DFT results

1. MnN4H8Cl2 (C2/m): r²SCAN+rVV10 H rms displacement from equilibrium along a, ⟨u_a²⟩^(1/2), at 298 K 0.221 Å, rms displacement u_rms of H along [010] at T = 298 K 0.218 Å, root mean square atomic displacement (H, ∥ c, 298 K) 0.184 Å, Cl rms displacement from equilibrium along a, ⟨u_a²⟩^(1/2), at 298 K 0.125 Å, rms displacement u_rms of Cl along [010] at T = 298 K 0.147 Å, root mean square atomic displacement (Cl, ∥ c, 298 K) 0.144 Å
2. GdAlO3 perovskite (Pnma): r2SCAN meta-GGA Gd rms displacement from equilibrium along a, ⟨u_a²⟩^(1/2), at 298 K 0.065 Å, rms displacement u_rms of Gd along [010] at T = 298 K 0.061 Å, root mean square atomic displacement (Gd, ∥ c, 298 K) 0.062 Å, Al rms displacement from equilibrium along a, ⟨u_a²⟩^(1/2), at 298 K 0.057 Å, rms displacement u_rms of Al along [010] at T = 298 K 0.055 Å, root mean square atomic displacement (Al, ∥ c, 298 K) 0.056 Å